Calculated properties

Q: What does RPBE give for a single S adatom on Ta(110) (remark: not checked against measurements)?
A: The adsorption energy referenced to the isolated gas-phase atom (negative if bound) is -6.224 eV.

Q: What does RPBE give for Pt/Ag(111) (single adatom, 1.5% biaxial tensile strain) (remark: the same calculation in r2SCAN+rVV10 missed its lab check on metal adatoms)?
A: The adsorption energy referenced to the isolated gas-phase atom (negative if bound) is -3.235 eV.